DFT results

WTiLi₂O₆ [R3]; PBEsol, Reuss's bound at 300 K; bulk modulus in the Reuss approximation at 300 K calculated with the PBEsol functional 109 GPa
Ta₂TiB₄ [Immm]; phonons alone in PBEsol, at 300 K; 300 K mean free path of conduction electrons 20.8 nm